{"compound": "Sc2SiSe", "space_group": "R-3m", "system": "(11-20) surface, 11.3 Å film", "method": "MS-B86bl", "near-Fermi-level density of states (DOS, window half-width ≈ 0.2 eV) [states/eV per atom]": 0.309}
{"compound": "Pd₅Ba", "space_group": "#191", "method": "GAM", "near-Fermi-level density of states (DOS, window half-width ≈ 0.4 eV) [states/eV per atom]": 0.883}
{"compound": "GdTaO4", "space_group": "P2/c", "system": "Bi substituting for Ta, 1 in 4", "method": "SevenNet-l3i5+D3(BJ) (machine-learned potential)", "ΔE_sub [eV]": 7.51}
{"compound": "Pd₂Pt₇NiCo₂", "space_group": "#107", "method": "r2SCAN meta-GGA", "near-Fermi-level density of states (DOS, window half-width ≈ 0.4 eV) [states/eV per atom]": 1.067, "DOS spin polarization near EF [%]": -37.79, "largest single-site spin moment (m_max) [Bohr magnetons]": 2.236}
{"compound": "ZnBi2MnO6", "space_group": "R3", "system": "neutral O interstitial, 30-atom cell", "method": "GAM", "total magnetization of the cell [Bohr magnetons]": 9, "largest single-site spin moment (m_max) [Bohr magnetons]": 2.961}
{"compound": "Sn4GeTe5", "space_group": "C2/m", "system": "neutral Li interstitial, 30-atom cell", "method": "rev-vdW-DF2", "theoretical E_gap (HOMO-LUMO) [eV]": 0.000}
{"compound": "BaPtBi", "space_group": "P-6m2", "system": "Cs substituting for Ba, 1 in 8", "method": "r2SCAN meta-GGA", "lattice parameter a [Å]": 4.715, "lattice parameter c [Å]": 4.964, "mean dopant-site bond length (CN = 12) [Å]": 3.792, "change in average atomic volume [%]": 1.568}
{"compound": "Pt₄MoHfSi₆", "space_group": "#6", "method": "rev-vdW-DF2", "near-Fermi-level density of states (DOS, window half-width ≈ 0.4 eV) [states/eV per atom]": 0.279}
{"compound": "beta-gallium telluride", "system": "Be atom occupying a Ga lattice site (Be_Ga), 1 in 16", "method": "PET-MAD-S 1.6+D3(BJ) (machine-learned potential)", "ΔE_sub [eV]": 0.66}
{"compound": "Y6MnSn2", "system": "(10-10) film, about 14 Å thick (on the ordered crystal's own axes)", "method": "GGA-PBEsol", "lattice parameter a [Å]": 4.278, "b-axis length [Å]": 8.058, "mean nearest-neighbour distance [Å]": 3.017, "thickness excluding van der Waals radii [Å]": 12.11}
{"compound": "Rh₂NpGe₂", "space_group": "#139", "system": "Si atom occupying a Ge lattice site (Si_Ge), 25% Si", "method": "GGA-PBEsol", "lattice parameter a [Å]": 4.030, "lattice parameter c [Å]": 10.34, "mean dopant-site bond length (CN = 5) [Å]": 2.382, "change in average atomic volume [%]": -1.728}
{"compound": "Sn₈CuAu₇", "space_group": "#164", "system": "neutral Au-on-Sn antisite defect (Au_Sn) (site 3 of 4), 48-atom cell", "method": "r2SCAN+SOC", "near-Fermi-level density of states (DOS, window half-width ≈ 0.4 eV) [states/eV per atom]": 0.328}